First-principles data

* AlIn2N2As in Pm, ε_biax = +1.6% in the (010) plane: MACE-MPA-0 (machine-learned potential) volume 17.6 Å³ per atom